First-principles data

Task: estimate the r2SCAN+rVV10 result for SrTiO₃ crystallized in a perovskite lattice (commensurately strained (110) thin film on SrIrO₃, film space group Cc) (remark: not checked against measurements; its symmetry isn't settled).
Answer: VBM O fraction 0.98 and normalized projection of the CBM onto Ti atoms 0.94

Task: estimate the B2GP-PLYP-D3(BJ)//ωB97X-D3(BJ) result for gaseous WF5(NHMe) (name: pentafluoro(methylamido)tungsten) (remark: not checked against measurements).
Answer: vertical IE 10.80 eV, EA_v 1.96 eV, adiabatic electron affinity EA_ad 2.47 eV and VDE of the anion 2.91 eV

Q: What does a collision-limit estimate on ωB97M(2)//PBE0-D3(BJ) give for the gas-phase reaction PCl5 → PCl4 + Cl (remark: not checked against measurements)?
A: The maximum possible log10 k∞ at 200 °C, k∞ in s⁻¹ is -7.5, the maximum possible log10 k∞ at 300 °C, k∞ in s⁻¹ is -3.0 and the maximum possible log10 k∞ at 400 °C, k∞ in s⁻¹ is 0.2.

Q: What does GGA-PBEsol give for a 4-atom In cluster on bare MgO(100) (unreacted with the surface) (remark: the same calculation in r2SCAN+rVV10 missed its lab check)?
A: The energy of the heaped or upright form less the flat-lying form is 0.98 eV.

Task: estimate the RPBE//rev-vdW-DF2 result for the reaction IrCl(CO)3* + H* → Ir(CO)3* + HCl* on Si-terminated IrSi(011) (axes b < a < c) (remark: this method puts whole depositions too far uphill).
Answer: reaction energy at infinite separation of the adsorbed species 0.56 eV

Task: estimate the LC-ωPBE-D3(BJ)/SMD//B3LYP-D4 with no outer waters result for the aqueous conversion of [Fe(C2H6NO)(H2O)4]²⁺ (octahedral, sextet, ligand bound by 1 alcohol O and 1 amine N) to [Fe(C2H7NO)(OH)(H2O)3]²⁺ (octahedral, sextet, ligand bound by 1 alcohol OH and 1 amine N, protonated at coordinated alcohol O) (balanced by liquid water; ligand, in any protonation state: ethanolamine) (remark: not checked against measurements).
Answer: ΔG°(25 °C) 1.0 kJ mol⁻¹

Q: What does ωB97X-D3(BJ) give for gaseous Mg(OAc) (name: (acetato)magnesium)?
A: The Mg–O distance (center to ligand) is 2.037 Å and the ∠O–Mg–O is 65 °.

Task: estimate the r2SCAN+rVV10 result for a free-standing (100) slab of antipolar orthorhombic (Pbca) ZrO₂ with 4 cation layers (indices defined for lattice constants 10.1, 5.3, 5.1 Å, nothing adsorbed) (remark: this method missed its lab check).
Answer: cation interlayer relaxation Δd_1,2 vs. bulk (counted from the surface inward, top and bottom averaged) -2.3 % and cation interlayer relaxation Δd_2,3 vs. bulk (counted from the surface inward, top and bottom averaged) 0.4 %